non-crystalline InGaZnO₄, O atom (bonded to 1 In and 3 Zn; 2.89 Å from the defect) at interstitial H (charge -1; as H on metal; nearest metals Zn at 1.7 Å, Zn at 1.7 Å, Ga at 2.8 Å, Zn at 3.4 Å and Ga at 3.5 Å) by DFT-r2SCAN (remark: not checked against measurements; a learned potential made the glass; usually not the lowest form at this charge; includes a lasting rearrangement of the glass; without the cell's charged background, about 0.2 eV higher per unit of positive charge; with the core hole its sign may differ) → initial-state O 1s binding energy relative to the average for oxygen in the defect-free film 0.03 eV, initial-state O 1s core-level binding energy shift relative to the same atom in the defect-free structure -0.07 eV